Computed values

According to r²SCAN with HSE06 band edges, interstitial H in PtSi3As2 in P1 has a (+/0) donor level above the valence band of 0.75 eV and a (+/0) donor level below the conduction band of 0.01 eV.

According to DFT-HSE06, Ga vacancy in defect chalcopyrite ZnGa2Se4 in I-4 (site 2b at 0 0 0.5) (remark: further charges may be stable) has a (3+/2+) triple donor level above the valence band of 0.22 eV, a (3+/2+) triple donor level below the conduction band of 2.29 eV, a (2+/+) double donor level above the valence band of 0.51 eV, a (2+/+) double donor level below the conduction band of 2.01 eV, a (+/−) transition level above the valence band of 1.06 eV and a (+/−) transition level below the conduction band of 1.46 eV.

According to DFT-HSE06, a Se atom occupying a Br lattice site (SeBr) in triclinic BrMoNdO4 in P-1, triclinic (site 2i at 0.24 0.03 0.48) (remark: 4f levels left out) has a (2+/+) double donor level above the valence band of 0.30 eV, a (2+/+) double donor level below the conduction band of 2.77 eV, a (+/0) donor level above the valence band of 1.70 eV, a (+/0) donor level below the conduction band of 1.37 eV, a (0/−) acceptor level above the valence band of 1.93 eV and a (0/−) acceptor level below the conduction band of 1.13 eV.

At the r²SCAN with HSE06 band edges level, an interstitial H atom (H_i) in cubic Ga5O12Y3 in Ia-3d, cubic shows a (+/−) transition level above the valence band of 4.38 eV and a (+/−) transition level below the conduction band of 0.97 eV.

According to DFT-HSE06, a La-site vacancy (VLa) in orthorhombic InLaO4Sr in Pca2_1, orthorhombic has a (3+/+) transition level above the valence band of 0.21 eV, a (3+/+) transition level below the conduction band of 4.10 eV, a (+/0) donor level above the valence band of 0.96 eV and a (+/0) donor level below the conduction band of 3.35 eV.

According to DFT-HSE06, interstitial Zr in monoclinic ZrO2 in P21/c (remark: further charges may be stable) has a (+/0) donor level above the valence band of 4.55 eV and a (+/0) donor level below the conduction band of 0.71 eV.

According to DFT-HSE06, Al on Zn's site in Cu2ZnSiS4 in Pmn21 (remark: further charges may be stable) has a (+/0) donor level above the valence band of 2.31 eV and a (+/0) donor level below the conduction band of 0.36 eV.

According to DFT-HSE06, interstitial S in PtS in P42/mmc has a (2+/+) double donor level above the valence band of 0.43 eV, a (2+/+) double donor level below the conduction band of 1.23 eV, a (+/0) donor level above the valence band of 0.55 eV and a (+/0) donor level below the conduction band of 1.10 eV.

At the DFT-HSE06 level, a Sn-site vacancy (VSn) in tetragonal Cd2GeP4Sn in I-4, tetragonal (remark: further charges may be stable) shows a (2+/0) transition level above the valence band of 0.46 eV and a (2+/0) transition level below the conduction band of 0.94 eV.

At the DFT-HSE06 level, an interstitial Li atom (Li_i) in brookite O2Ti in Pbca, orthorhombic (remark: further charges may be stable) shows a (+/0) donor level above the valence band of 3.72 eV and a (+/0) donor level below the conduction band of 0.15 eV.

According to DD-RSH-CAM, an interstitial H atom (H_i) in orthorhombic HgSe2Zn in Pna2_1, orthorhombic has a (+/0) donor level above the valence band of 1.46 eV and a (+/0) donor level below the conduction band of 0.00 eV.

According to DD-RSH-CAM, a Sc-site vacancy (VSc) in rhombohedral B2InO6Sc in R-3, rhombohedral has a (2−/3−) triple acceptor level above the valence band of 3.45 eV and a (2−/3−) triple acceptor level below the conduction band of 4.20 eV.

At the DFT-HSE06 level, a Ga atom occupying a Be lattice site (GaBe) in SiS2-type BeCl2 shows a (+/0) donor level above the valence band of 3.74 eV, a (+/0) donor level below the conduction band of 4.11 eV, a (0/−) acceptor level above the valence band of 4.17 eV, a (0/−) acceptor level below the conduction band of 3.68 eV, a (−/3−) transition level above the valence band of 7.79 eV and a (−/3−) transition level below the conduction band of 0.07 eV.

At the DD-RSH-CAM level, an interstitial H atom (H_i) in orthorhombic BaF5Ga in P2_12_12_1, orthorhombic shows a (+/−) transition level above the valence band of 9.02 eV and a (+/−) transition level below the conduction band of 3.43 eV.

According to DFT-HSE06, a S-site vacancy (VS) in 2H-MoS2 in P6_3/mmc, hexagonal (remark: The perfect crystal gains by a distortion that a defect or a carrier set off in another calculation, so it is probably unstable at 0 K, and these numbers are for the undistorted form) has a (0/−) acceptor level above the valence band of 0.86 eV and a (0/−) acceptor level below the conduction band of 0.49 eV.

According to DFT-HSE06, a F antisite on the O site (FO) in monoclinic FLuO3Se in P2_1/m, monoclinic (site 2e at 0.08 0.25 0.47) has a (+/0) donor level above the valence band of 2.36 eV, a (+/0) donor level below the conduction band of 3.05 eV, a (0/−) acceptor level above the valence band of 3.32 eV and a (0/−) acceptor level below the conduction band of 2.09 eV.

According to DFT-HSE06, Cr on Sb's site in rhombohedral SbI3 in R-3 has a (0/−) acceptor level above the valence band of 1.13 eV, a (0/−) acceptor level below the conduction band of 1.49 eV, a (−/2−) double acceptor level above the valence band of 2.37 eV, a (−/2−) double acceptor level below the conduction band of 0.24 eV, a (2−/3−) triple acceptor level above the valence band of 2.45 eV and a (2−/3−) triple acceptor level below the conduction band of 0.17 eV.

According to r²SCAN with HSE06 band edges, a Se antisite on the B site (SeB) in tetragonal AgBSe2 in I-42d, tetragonal (remark: further charges may be stable) has a (0/−) acceptor level above the valence band of 0.85 eV, a (0/−) acceptor level below the conduction band of 1.77 eV, a (−/2−) double acceptor level above the valence band of 1.64 eV, a (−/2−) double acceptor level below the conduction band of 0.98 eV, a (2−/3−) triple acceptor level above the valence band of 2.01 eV and a (2−/3−) triple acceptor level below the conduction band of 0.61 eV.

According to DFT-HSE06, Cl on S's site in beta-GeS2 in P21/c (site 4e at 0.22 0.04 0.38) has a (+/0) donor level above the valence band of 2.16 eV, a (+/0) donor level below the conduction band of 1.31 eV, a (0/−) acceptor level above the valence band of 2.44 eV and a (0/−) acceptor level below the conduction band of 1.03 eV.

According to DFT-HSE06, a Mg atom occupying a Si lattice site next to a C atom occupying an O lattice site (MgSi–CO) in alpha-quartz O2Si in P3_221, trigonal (remark: C_O–Mg_Si(-3) may not be converged; C_O–Mg_Si(-4) may not be converged) has a (3−/4−) transition level above the valence band of 7.67 eV and a (3−/4−) transition level below the conduction band of 0.11 eV.

According to DD-RSH-CAM, a H atom occupying a N lattice site (HN) in orthorhombic N5Ta3 (site 8f at 0 0.05 0.12) (remark: further charges may be stable) has a (2+/+) double donor level above the valence band of 2.34 eV, a (2+/+) double donor level below the conduction band of 0.01 eV, a (+/0) donor level above the valence band of 2.35 eV and a (+/0) donor level below the conduction band of 0.00 eV.

According to r²SCAN with HSE06 band edges, a N atom occupying an O lattice site (NO) in monoclinic O8P2SnSr in C2/c, monoclinic (site 8f at 0.16 0.46 0.4) has a (+/0) donor level above the valence band of 0.50 eV, a (+/0) donor level below the conduction band of 5.32 eV, a (0/−) acceptor level above the valence band of 2.74 eV and a (0/−) acceptor level below the conduction band of 3.09 eV.

At the r²SCAN+rVV10 with HSE06 band edges level, a N atom occupying a P lattice site (NP) in orthorhombic P4Sr3 in Fdd2, orthorhombic (site 16b at 0.09 0.17 0.99) shows a (2+/+) double donor level above the valence band of 0.07 eV, a (2+/+) double donor level below the conduction band of 1.43 eV, a (+/0) donor level above the valence band of 0.46 eV and a (+/0) donor level below the conduction band of 1.03 eV.

At the r²SCAN+rVV10 with HSE06 band edges level, a Mg antisite on the Sn site (MgSn) in tetragonal As4MgSn2Zn in I-4, tetragonal (site 2d at 0 0.5 0.75) (remark: further charges may be stable) shows a (−/2−) double acceptor level above the valence band of 0.32 eV and a (−/2−) double acceptor level below the conduction band of 0.65 eV.